Computed values

## Li$_5$BiS$_4$ (Immm)
BSE on r2SCAN results
linear dichroism at the S 1s absorption edge: 0.27 Mb
BSE core-exciton binding energy of the first S K-edge peak: 0.3 eV

## As$_2$S$_5$ (arsenic(V) sulfide) (Fdd2)
BSE on r2SCAN results
linear dichroism at the S 1s absorption edge: 0.59 Mb
BSE core-exciton binding energy of the first S K-edge peak: 1.6 eV

## BiOS (I4/mmm)
BSE on r2SCAN results
linear dichroism at the S 1s absorption edge: 0.84 Mb
BSE core-exciton binding energy of the first S K-edge peak: 0.2 eV

## Li2ZrS3 (C2/m)
BSE on r2SCAN results
linear dichroism at the S 1s absorption edge: 0.08 Mb
BSE core-exciton binding energy of the first S K-edge peak: 0.4 eV